DFT results

Calculations on a C atom (in C4H12NSi; bonded to 3 H and N; one of 2 alike) of the adsorbed product of the step O-H* + SiMe2(NMe2)2 → O-SiMe2(NMe2)* + HNMe2 on OH-terminated α-cristobalite SiO2(101) bearing 4.9 single Si–OH groups per square nanometer (coverage 0.61 per nm²) with r2SCAN+rVV10 (remark: the product may have lower forms) yield a shortest bond length C-H of 1.09 Å, a longest bond length C-H of 1.10 Å, a bond length C-N of 1.47 Å and a height above the adsorbate-free surface's top heavy atom of 1.7 Å. With r2SCAN+rVV10, we obtain for a C atom (bonded to 3 H and C) of intact adsorbed acetylacetone (enol) on clean RuAl(110) slab (coverage 1.00 per nm²) a shortest bond length C-H of 1.09 Å, a longest bond length C-H of 1.12 Å, a bond length C-C of 1.50 Å and a height above the adsorbate-free surface's top heavy atom of 2.7 Å. With r2SCAN+rVV10, we obtain for a C atom (in CH3; bonded to 3 H, and to 3 Mo of the surface) of the adsorbed product of the step NMe2* → NMe* + CH3* (earlier: NMe2 is adsorbed alone) on bare Mo(110) slab (coverage 0.89 per nm²) (remark: the product may have lower forms) a shortest bond length C-H of 1.11 Å, a longest bond length C-H of 1.12 Å, a shortest bond length C-Mo (to the surface) of 2.30 Å, a longest bond length C-Mo (to the surface) of 2.41 Å and a height above the adsorbate-free surface's top heavy atom of 1.7 Å. Calculations on a C atom (in C2H7N, which has no bond to the surface; bonded to 3 H and N; one of 2 alike) of reacted Zr(NMe2)4 (split into C6H18N3Zr (on Hf and O) and C2H7N (with H from the slab, with no bond to the surface)) on hydroxylated monoclinic HfO2(-111) surface (2.3 terminal OH/nm², 2.3 bridging OH/nm²) (coverage 0.76 per nm²) with r2SCAN+rVV10 (remark: other products may be lower) yield a shortest bond length C-H of 1.09 Å, a longest bond length C-H of 1.10 Å, a bond length C-N of 1.45 Å and a height above the adsorbate-free surface's top heavy atom of 2.3 Å. Calculations on a C atom (bonded to 3 H and C; C-C 1.52 Å; 2.9 Å above the adsorbate-free surface's top heavy atom) of intact adsorbed AlEt3 on bare Ir(111) (coverage 0.98 per nm²) with r2SCAN+rVV10 (remark: partly dissociated, with a bond stretched by over 18%) yield a shortest bond length C-H of 1.09 Å and a longest bond length C-H of 1.10 Å. Calculations on a C atom (bonded to 3 H and N; one of 4 alike) of intact adsorbed SiMe2(NMe2)2 on bare Cu(111) slab (coverage 1.14 per nm²) with r2SCAN+rVV10 yield a shortest bond length C-H of 1.09 Å, a longest bond length C-H of 1.10 Å, a bond length C-N of 1.48 Å and a height above the adsorbate-free surface's top heavy atom of 2.9 Å. Calculations on a C atom (bonded to 2 H and 2 C; 1.9 Å above the adsorbate-free surface's top heavy atom) of intact adsorbed butanal on Ru(0001), with a quarter layer of O in hcp hollows (2×2) (coverage 0.99 per nm²) with r2SCAN+rVV10 yield a shortest bond length C-H of 1.09 Å, a longest bond length C-H of 1.10 Å and a bond length C-C of 1.52 Å. With r2SCAN+rVV10, we obtain for a C atom (in C2H3O; bonded to 3 H and C) of reacted acetic acid (split into C2H3O (on Ta) and OH (on Ta)) on clean (100) facet of the cubic polymorph of TaN (distorted structure) (coverage 0.65 per nm²) (remark: the thin slab distorts; the surface is metastable, as it has a lower form; other products may be lower) a shortest bond length C-H of 1.09 Å, a longest bond length C-H of 1.10 Å, a bond length C-C of 1.49 Å and a height above the adsorbate-free surface's top heavy atom of 2.8 Å. With r2SCAN+rVV10, we obtain for a C atom (bonded to 3 H and Si; C-Si 1.89 Å) of intact adsorbed SiMe3(NHSiMe3) on bare Rh(111) slab (coverage 1.01 per nm²) (remark: at best metastable, as a reacted form is lower) a shortest bond length C-H of 1.09 Å, a longest bond length C-H of 1.13 Å and a height above the adsorbate-free surface's top heavy atom of 2.7 Å. Calculations on a C atom (bonded to 3 H and N; one of 8 alike) of intact adsorbed Zr(NMe2)4 on bare Si(100) p(2×2) surface with tilted dimers (coverage 0.85 per nm²) with r2SCAN+rVV10 yield a shortest bond length C-H of 1.09 Å, a longest bond length C-H of 1.10 Å, a bond length C-N of 1.45 Å and a height above the adsorbate-free surface's top heavy atom of 4.6 Å. Calculations on a C atom (in a molecule with no bond to the surface; bonded to 2 H, O and C) of intact adsorbed EtOH on α-Al2O3 (0001) (hydroxylated, bridging OH: 15.3 nm⁻²) (coverage 0.73 per nm²) with r2SCAN+rVV10 yield a shortest bond length C-H of 1.09 Å, a longest bond length C-H of 1.10 Å, a bond length C-O of 1.42 Å, a bond length C-C of 1.52 Å and a height above the adsorbate-free surface's top heavy atom of 3.4 Å. With r2SCAN+rVV10, we obtain for a C atom (in C8H23N4Ti; bonded to 3 H and N; one of 6 alike) of reacted Ti(NMe2)4 (split into C8H23N4Ti (on W) and H (on W)) on bare W(110) slab (coverage 0.88 per nm²) (remark: other products may be lower) a shortest bond length C-H of 1.09 Å, a longest bond length C-H of 1.10 Å, a bond length C-N of 1.45 Å and a height above the adsorbate-free surface's top heavy atom of 5.2 Å. Calculations on a C atom (in C6H18N3Si; bonded to 3 H and N; C-N 1.48 Å) of reacted SiH(NMe2)3 (split into C6H18N3Si (on O and Zn) and H (on Ga)) on bare amorphous InGaZnO4 (coverage 0.86 per nm²) with r2SCAN+rVV10 (remark: one small patch, and a learned potential made the glass; other products may be lower) yield a shortest bond length C-H of 1.09 Å, a longest bond length C-H of 1.10 Å and a height above the adsorbate-free surface's top heavy atom of 0.7 Å. With r2SCAN+rVV10, we obtain for a C atom (in C4H8O; bonded to 2 H and 2 C; one of 2 alike) of reacted butanal (inserted into a surface Si-N bond) on amorphous Si3N4 with NH2 and NH surface densities of 4.3 and 4.3 nm⁻², respectively (coverage 0.86 per nm²) (remark: one small patch, and a learned potential made the glass; the surface is metastable, as it has a lower form; other products may be lower) a shortest bond length C-H of 1.09 Å, a longest bond length C-H of 1.10 Å, a bond length C-C of 1.52 Å and a height above the adsorbate-free surface's top heavy atom of 1.6 Å.